Simulation summary

formula & symmetry & system & theory & result \\
\hline
KSb(PO$_{4}$)$_{2}$ & R$\bar{3}$, No. 148 & mobile electrons & r2SCAN + SOC & maximum S²σ/τ at 300 K 3.8 ×10¹⁰ W/(m K² s); maximum S²σ/τ at 600 K 8.4 ×10¹⁰ W/(m K² s); maximum S²σ/τ at 900 K 11 ×10¹⁰ W/(m K² s) \\
FeNi$_{8}$ & I4/mmm, No. 139 & - & r²SCAN & 1D u$_{rms}$(Fe) at 298 K 0.063 Å; 1D u$_{rms}$(Ni) at 298 K 0.063 Å \\